{"compound": "NiCaSi2O6 clinopyroxene", "method": "HSE06", "phonon MFP at 50% of cumulative κ_L at 300 K from the HSE06 Boltzmann transport equation [nm]": 24.8, "fraction of the scattering of heat-carrying phonons arising from four-phonon (4ph) processes in an HSE06 Boltzmann transport calculation at 300 K [%]": 7.0}
{"compound": "ZrCuNaSe3", "space_group": "Pnma, #62", "method": "HSE06", "phonon MFP at 50% of cumulative κ_L at 300 K from the HSE06 Boltzmann transport equation [nm]": 14.3, "average isotopically pure lattice thermal conductivity at 300 K (BTE, HSE06) [W m⁻¹ K⁻¹]": 1.31, "fraction of the scattering of heat-carrying phonons arising from four-phonon (4ph) processes in an HSE06 Boltzmann transport calculation at 300 K [%]": 17.1, "relative increase in HSE06 κ_ph at T = 300 K with all elements monoisotopic [%]": 0.49}